| Crystal | Symmetry | Theory | Result |
|---|---|---|---|
| tetragonal barium magnesium palladium antimonide Ba2MgPd4Sb3 | P-4m2, tetragonal | r2SCAN meta-GGA | unscreened Drude plasma frequency ħω_p 3.69 eV; lowest unscreened intraband plasma energy over electric-field directions 2.30 eV; first (lowest) plasmon energy 11.87 eV; plasmonic FOM (−Re ε/Im ε) at 633 nm 0.40; fraction of incident sunlight absorbed by an opaque specimen 47 %; VLT (10 nm film) 49 % |
| cubic tantalum rhodium antimonide Ta6RhSb | Pm-3, cubic | r2SCAN meta-GGA | unscreened Drude plasma frequency ħω_p 2.72 eV; first (lowest) plasmon energy 21.44 eV; plasmonic FOM (−Re ε/Im ε) at 633 nm 0.15; fraction of incident sunlight absorbed by an opaque specimen 38 %; VLT (10 nm film) 14 %; average interband dielectric loss factor ε″ over the 800–2500 nm band 45 |
| Heusler SnPd2Ho | - | r2SCAN meta-GGA | unscreened Drude plasma frequency ħω_p 4.59 eV; first (lowest) plasmon energy 13.02 eV; plasmonic FOM (−Re ε/Im ε) at 633 nm 0.45; fraction of incident sunlight absorbed by an opaque specimen 43 %; VLT (10 nm film) 39 %; average interband dielectric loss factor ε″ over the 800–2500 nm band 29 |
| tetragonal Sr-Mg-Zn compound Sr4MgZn | P4/mmm, tetragonal | r2SCAN meta-GGA | unscreened Drude plasma frequency ħω_p 3.42 eV; lowest unscreened intraband plasma energy over electric-field directions 3.17 eV; first (lowest) plasmon energy 8.74 eV; plasmonic FOM (−Re ε/Im ε) at 633 nm 1.4; fraction of incident sunlight absorbed by an opaque specimen 33 %; VLT (10 nm film) 60 % |
| orthorhombic Ca-Mg-Al compound CaMgAl | Amm2, orthorhombic | r2SCAN meta-GGA | unscreened Drude plasma frequency ħω_p 3.61 eV; lowest unscreened intraband plasma energy over electric-field directions 2.71 eV; first (lowest) plasmon energy 11.58 eV; plasmonic FOM (−Re ε/Im ε) at 633 nm 0.99; fraction of incident sunlight absorbed by an opaque specimen 29 %; VLT (10 nm film) 31 % |
| Sc3Cu4Si2 | P-62m | r2SCAN meta-GGA | unscreened Drude plasma frequency ħω_p 4.04 eV; lowest unscreened intraband plasma energy over electric-field directions 3.43 eV; first (lowest) plasmon energy 15.20 eV; fraction of incident sunlight absorbed by an opaque specimen 46 %; VLT (10 nm film) 23 %; energy width ΔE of the hyperbolic window 0.00 eV |
| orthorhombic calcium palladium germanide CaPd5Ge2 | Immm, orthorhombic | r2SCAN meta-GGA | unscreened Drude plasma frequency ħω_p 4.29 eV; lowest unscreened intraband plasma energy over electric-field directions 3.15 eV; first (lowest) plasmon energy 13.60 eV; plasmonic FOM (−Re ε/Im ε) at 633 nm 0.26; fraction of incident sunlight absorbed by an opaque specimen 38 %; VLT (10 nm film) 25 % |
| TaCoNiGa | F-43m | r2SCAN meta-GGA | unscreened Drude plasma frequency ħω_p 1.62 eV; first (lowest) plasmon energy 16.79 eV; fraction of incident sunlight absorbed by an opaque specimen 48 %; VLT (10 nm film) 29 %; average interband dielectric loss factor ε″ over the 800–2500 nm band 40 |
| hexagonal Pu-Ag-Cd compound PuAgCd | P-6m2, hexagonal | r2SCAN meta-GGA | unscreened Drude plasma frequency ħω_p 3.21 eV; first (lowest) plasmon energy 10.72 eV; plasmonic FOM (−Re ε/Im ε) at 633 nm 0.13; fraction of incident sunlight absorbed by an opaque specimen 40 %; VLT (10 nm film) 21 %; average interband dielectric loss factor ε″ over the 800–2500 nm band 39 |
| Zr2TeSe2 | Immm | r2SCAN+rVV10 | unscreened Drude plasma frequency ħω_p 4.23 eV; lowest unscreened intraband plasma energy over electric-field directions 2.15 eV; first (lowest) plasmon energy 1.61 eV; extent of the optically clear region above the plasmon energy 0.00 eV; fraction of incident sunlight absorbed by an opaque specimen 54 %; VLT (10 nm film) 35 % |
| Ti5Si2As | I4/mcm | r2SCAN meta-GGA | unscreened Drude plasma frequency ħω_p 2.61 eV; lowest unscreened intraband plasma energy over electric-field directions 2.55 eV; first (lowest) plasmon energy 18.87 eV; fraction of incident sunlight absorbed by an opaque specimen 47 %; VLT (10 nm film) 26 %; energy width ΔE of the hyperbolic window 0.00 eV |
| orthorhombic Rh-Pt compound Rh3Pt4 | Immm, orthorhombic | r2SCAN meta-GGA | unscreened Drude plasma frequency ħω_p 7.41 eV; lowest unscreened intraband plasma energy over electric-field directions 7.19 eV; plasmonic FOM (−Re ε/Im ε) at 633 nm 1.1; fraction of incident sunlight absorbed by an opaque specimen 19 %; VLT (10 nm film) 14 %; energy width ΔE of the hyperbolic window 0.00 eV |
| orthorhombic Sr-Ir-Zn compound SrIrZn | Imma, orthorhombic | r2SCAN meta-GGA | unscreened Drude plasma frequency ħω_p 3.36 eV; lowest unscreened intraband plasma energy over electric-field directions 3.23 eV; first (lowest) plasmon energy 11.98 eV; plasmonic FOM (−Re ε/Im ε) at 633 nm 0.29; fraction of incident sunlight absorbed by an opaque specimen 42 %; VLT (10 nm film) 30 % |
| tetragonal Mg-Ir-Ag-In compound Mg5Ir2AgIn2 | P4/mbm, tetragonal | r2SCAN meta-GGA | unscreened Drude plasma frequency ħω_p 4.27 eV; lowest unscreened intraband plasma energy over electric-field directions 3.12 eV; first (lowest) plasmon energy 12.60 eV; plasmonic FOM (−Re ε/Im ε) at 633 nm 0.47; fraction of incident sunlight absorbed by an opaque specimen 34 %; VLT (10 nm film) 25 % |
| rhombohedral Y8SiSe3S4 | R-3m, rhombohedral | r2SCAN meta-GGA | unscreened Drude plasma frequency ħω_p 3.80 eV; lowest unscreened intraband plasma energy over electric-field directions 3.60 eV; first (lowest) plasmon energy 17.20 eV; plasmonic FOM (−Re ε/Im ε) at 633 nm 0.37; fraction of incident sunlight absorbed by an opaque specimen 45 %; VLT (10 nm film) 63 % |
| Ca3NiPd | P21/m | r2SCAN meta-GGA | unscreened Drude plasma frequency ħω_p 2.63 eV; lowest unscreened intraband plasma energy over electric-field directions 2.42 eV; first (lowest) plasmon energy 7.12 eV; plasmonic FOM (−Re ε/Im ε) at 633 nm 0.63; fraction of incident sunlight absorbed by an opaque specimen 40 %; VLT (10 nm film) 41 % |